First-principles data

HSE06-D3(BJ)//r2SCAN+rVV10 run on (2×1)-reconstructed Si(100) surface with each dimer atom capped by a single H, etch step (*O)(*Si)(*SiH)SiF + HF(g) → (*Si)(*SiH)SiF2···*OH (HF adding across the Si-O back bond; O inserted in one of its back bonds), periodic slab with a lateral area of 1.18 nm² (remark: its k-points omit Γ, so the gap may be too wide) finished: calculated E_gap (thin slab, incl. surface states, before reaction) = 2.28 eV, E_HOMO − E_vac of the slab before reaction = -5.82 eV, lowest unoccupied level of the slab relative to the vacuum level before reaction = -3.54 eV, calculated HOMO–LUMO gap of the thin slab at the transition state, including surface states = 2.26 eV, calculated bandgap of the thin slab with surface states in the adsorbed-product configuration = 2.21 eV
HSE06-D3(BJ)//r2SCAN+rVV10 run on SiO2(101) (α-cristobalite, 4.9 single silanols/nm²), reaction O-Si(OEt)3* + H → O-Si(OEt)2(OCHMe)* + H2 (hydrogen abstraction by a radical; following O-H* + Si(OEt)4 → O-Si(OEt)3* + EtOH; the grafted Si is bonded to one O of the surface), periodic cell with a 1.63 nm² cross section finished: calculated energy gap of the unreacted thin slab including surface states = 7.08 eV, E_HOMO − E_vac of the slab before the reaction step = -7.99 eV, slab LUMO energy relative to vacuum before the reaction step = -0.90 eV, calculated HOMO–LUMO gap of the thin slab at the TS (including surface states) = 3.24 eV, calculated E_LUMO − E_HOMO of the thin slab after the step (surface states counted, any volatile product removed) = 3.83 eV, E_HOMO − E_vac of the slab after the reaction step with any gaseous product removed = -5.09 eV